We ran r²SCAN on C on O's site next to Ta on Hf's site in HfZrO4 (Pc) (polar orthorhombic phase, Hf and Zr in alternate (001) planes, charge -3, at a 4-fold site of O, C1 symmetry, atom: the defect's C, with 1 Ta, 2 Zr, 1 Hf and 1 O as neighbours) and found that its highest single-atom vibrational wavenumber with all other atoms frozen is 809 cm-1, its single-atom vibrational frequency along the axis of intermediate stiffness with all other atoms frozen is 670 cm-1 and its lowest principal Einstein frequency of the atom with the rest of the lattice held fixed is 628 cm-1.

We ran HSE06 at r²SCAN's lattice on a Si vacancy complexed with the F interstitial (V_Si–F_i) in 4H-silicon carbide (P63mc) (4H polytype, charge -1, Cs symmetry, atom: the defect's F, with 1 C as neighbours) (remark: the ground state's spin is unsure) and found that its highest single-atom vibrational wavenumber with all other atoms frozen is 665 cm-1.

We ran r²SCAN on a N-on-O substitution complexed with a N-on-O substitution (N_O–N_O) in ferroelectric orthorhombic hafnia (charge +4, at a 4-fold site of O, C1 symmetry, atom: the other of the defect's two N, with 1 N and 3 Hf as neighbours) and found that its highest single-atom vibrational wavenumber with all other atoms frozen is 1576 cm-1, its single-atom vibrational frequency along the axis of intermediate stiffness with all other atoms frozen is 398 cm-1 and its lowest principal Einstein frequency of the atom with the rest of the lattice held fixed is 250 cm-1.